Simulation summary

1. Y₄HfRh₅ [P4/mmm, tetragonal]: DFT (PBEsol) bulk modulus 132 GPa
2. Ir₅RhPt₂Al₈ [Fmmm, orthorhombic]: PET-OMat-S (machine-learned potential) bulk modulus 209 GPa
3. VCr₂Pt₈ [Immm, orthorhombic]: DFT (PBEsol) bulk modulus 220 GPa
4. Tl₂HfCl₄I₂ [C2/m, monoclinic]: DFT (r2SCAN) bulk modulus 14 GPa
5. Pd₈Cu₂In [C2/m, monoclinic]: SevenNet-0 (machine-learned potential) bulk modulus 147 GPa
6. RhPd₈ [I4/mmm, tetragonal]: PET-OMat-S (machine-learned potential) bulk modulus 158 GPa
7. LaAg₄Al₂ [I4/mmm, tetragonal]: DFT (PBEsol) bulk modulus 98 GPa
8. Pd3B [P6322]: DFT (PBEsol) bulk modulus 202 GPa